At the r2SCAN level, TiTa2Nb5 [I4/mmm, no. 139] shows a cohesive energy including spin-orbit coupling of 6.41 eV per atom.